DFT results

Crystal; Case; Method; Remark; ΔE_removal at the most favorable site found, with any ligands drawn from the surface [eV]
initially bare α-Al2O3(1-102), after adsorbing 4.1 HF per nm²; removal of one surface atom as H2O(g), 1.22 nm² cell; RPBE//r2SCAN+rVV10; "not checked against measurements; an upper bound"; 1.77
I/Al(100) with 6.3 I atoms nm⁻² adsorbed on the originally clean surface; removal of one surface atom as AlI(g), in-plane supercell area: 1.27 nm2; RPBE//r2SCAN+rVV10; "not checked against measurements; a rebuilt layer, which a real surface needn't reach; an upper bound"; 1.47
S/Nb(110) with 4.3 S atoms nm⁻² adsorbed on the originally clean surface; removal of one surface atom as Nb(g), in-plane supercell area: 0.92 nm2; RPBE//r2SCAN+rVV10; "not checked against measurements; an upper bound"; 7.55
Si(111) slab with F surface coverage of 7.8 atoms per square nanometre, built from the bare (2×2) surface with adatoms and rest atoms; removal of one surface atom as SiF4(g), in-plane supercell area: 1.53 nm2; rev-vdW-DF2//r2SCAN+rVV10; "not checked against measurements; a rebuilt layer, which a real surface needn't reach; an upper bound"; 1.75